When trigonal Ge3C (P3m1) is calculated with SCAN, the density of states within about 0.2 eV of the Fermi level is 0.252 states/eV per atom.
When δ-MoN (P63mc) (-1% strain applied along the [0001] axis) is calculated with DFT (PBE) (remark: doubtful), the energy relative to the unstrained cell is 2.046 meV/atom.